Calculated properties

a-InGaO (In:Ga = 1:2), In atom (bonded to 7 O; 3.20 Å from the defect) at an O vacancy holding two H (charge 0; as two H on metals; the missing O was bonded to 2 Ga; nearest metals Ga at 1.7 Å, Ga at 1.9 Å, Ga at 2.6 Å, In at 3.4 Å and In at 3.5 Å) by LAK on r²SCAN geometries (remark: such values missed their lab check, which had only other elements; a learned potential made the glass; includes a lasting rearrangement of the glass) => ¹¹⁵In quadrupole coupling C_Q (eQV_zz/h) -74 MHz
bare Ru(0001), C atom (bonded to 2 C and 2 Co) of intact adsorbed dicobalt hexacarbonyl tert-butylacetylene, coverage 0.63 per nm² by PBEsol ΔSCF on r²SCAN+rVV10 geometries (remark: its lab check passed, but had no case like this; partly dissociated, with a bond stretched by over 18%) => C 1s BE (vs. E_F, one-point calibration to experiment) 283.54 eV
β-Si3N4(0001) (F: 6.0 nm⁻², NH: 6.0 nm⁻²), etch step (*N)SiF3 + H2O(g) → *NH + SiF3(OH)(g) (H2O breaking the last Si-N back bond; once the site has reacted with 2 HF), 1.50 nm² cell by r²SCAN+rVV10 => change in surface-normal dipole per cell at the TS vs. the pre-reaction surface (outward positive) 0.04 e Å, change in supercell dipole along the outward surface normal, from the pre-reaction surface to the post-reaction surface free of gaseous products 0.26 e Å
SiBrCl2* ⟶ SiCl2* + Br* on the Si-terminated ZrSi2(021) surface (c < a < b) by harmonic transition-state theory on r²SCAN+rVV10//rev-vdW-DF2 (remark: the same calculation in rev-vdW-DF2 missed its lab check on barriers) => log10 of the forward rate coefficient in s⁻¹ at 200 °C 8.6, log10 of the forward rate coefficient in s⁻¹ at 300 °C 9.3, log10 of the forward rate coefficient in s⁻¹ at 400 °C 9.8, common logarithm of the rate constant of the back reaction in s⁻¹ per site, at 300 °C and unit coverages 1.8